SrLaYScO5Cl [P4/nmm] / r²SCAN+rVV10 / net magnetic moment μ 0.00 μB per atom
Rb6PtAu5SnSb3 [Pm] / r²SCAN+rVV10 / net magnetic moment μ 0.00 μB per atom